{"formula": "ZrSe3", "sg": "P21/m", "case": "Te substituting for Zr, 1 in 8", "xc": "MACE-MPA-0 (machine-learned potential)", "remark": "doubtful: it includes the strain energy of another functional's geometry", "energy of substitution [eV]": 4.99}
{"formula": "W3Ti", "sg": "No. 225", "case": "(110)-oriented surface, 11.1 Å thick film", "xc": "mBEEF", "remark": "doubtful: it includes the strain energy of another functional's geometry", "specific surface energy [J/m^2]": 2.97}
{"formula": "SnCu2Au2Sb", "sg": "No. 107", "xc": "DFT (PBEsol)", "DOS near E_F (about ±0.4 eV) [states/eV per atom]": 0.332}
{"formula": "Ca3WO6 (tricalcium tungstate)", "sg": "No. 148", "case": "substitutional S impurity at the O site (site 2 of 2), 1/24 substitution", "xc": "HSE06 hybrid DFT", "length of lattice vector a [angstrom]": 9.409, "c [angstrom]": 11.15, "average distance from the dopant site to its nearest neighbor [angstrom]": 2.479, "ΔV/V (per-atom volumes) [%]": 2.155}
{"formula": "GaNa3I4", "sg": "No. 139", "case": "(100)-oriented surface, 16.0 Å thick film", "xc": "WC", "computed direct gap E_g,dir [eV]": 2.373}
{"formula": "PtHf2S3Se3", "case": "substitutional P impurity at the Se site (site 1 of 3) in a sheet, 1/9 substitution", "xc": "HSE06 hybrid DFT", "remark": "doubtful", "E_vac − E_F [eV]": 6.17}
{"formula": "GaInCaF6", "sg": "No. 149", "case": "substitutional Mg impurity at the In site, 25% Mg substitution", "xc": "HSE06 hybrid DFT", "remark": "doubtful: the result may have an error that comes from the set-up or the analysis", "maximum site-projected spin moment [μB]": 0.116}
{"formula": "Mg3Ni5O8", "sg": "R-3m", "case": "Cu substituting for Ni (site 1 of 3), 1 in 10", "xc": "DFT (PBEsol)", "remark": "not the ground state; doubtful: the cells may be in different spin or electronic states, so their differences needn't come from the stated change", "energy of substitution [eV]": 0.86}
{"formula": "RhYSb", "sg": "No. 216", "xc": "PET-OMat-S (machine-learned potential)", "V/N [Å3/atom]": 23.4}
{"formula": "Bi2In2Sb2Te9", "sg": "C2/m", "xc": "r²SCAN+D3(BJ)", "mean interlayer d-spacing [angstrom]": 10.31}
{"formula": "Ni2BaAs2O8", "sg": "No. 148", "case": "substitutional Al impurity at the Ni site, 1/8 substitution", "xc": "r2SCAN meta-GGA", "remark": "doubtful", "energy of substitution [eV]": -2.93}
{"formula": "rock-salt baria", "experimental value": "band gap 4.0 eV (rocksalt)", "xc": "HSE06 hybrid DFT", "computed largest spacing between adjacent energy levels near the Fermi level [eV]": 3.350, "computed HOMO-LUMO gap [eV]": 3.350}